| Crystal | Symmetry | Method | Formation energy from the elements [eV/atom] |
|---|---|---|---|
| NbMo5 | Cmmm | PET-OMAD-S (machine-learned potential) | -0.1 |
| WAu | Cmme | PBEsol | 0.2 |
| W6MoSn | Pm-3 | r²SCAN | 0.3 |
| rhombohedral Y<sub>3</sub>InS<sub>6</sub> | R3, No. 146 | SevenNet-0 (machine-learned potential) | -1.7 |
| tetragonal HgAg<sub>2</sub>SiTe<sub>4</sub> | I-42m, No. 121 | PBEsol | -0.1 |
| orthorhombic CdMg<sub>2</sub>ZnSeTe<sub>3</sub> | Amm2, No. 38 | PET-MAD-S 1.6 (machine-learned potential) | -0.9 |
| monoclinic Be<sub>2</sub>ZnSe<sub>3</sub> | Cc, No. 9 | PBEsol | -0.7 |
| orthorhombic LiAgSe | Cmme, No. 67 | rSCAN | -0.8 |